formula, space group, theory, result
Sc2Hf2Zr5, C2/m, r2SCAN meta-GGA, interband contribution to ε_2 at 0.5 eV 85; interband contribution to ε_2 at 0.75 eV 48; interband contribution to ε_2 at 1 eV 40; interband contribution to ε_2 at 1.25 eV 32; interband contribution to ε_2 at 1.5 eV 24; interband contribution to ε_2 at 2 eV 16
Mo2AsS2, P21/m, r2SCAN meta-GGA, interband contribution to ε_2 at 3 eV 16; interband contribution to ε_2 at 5 eV 11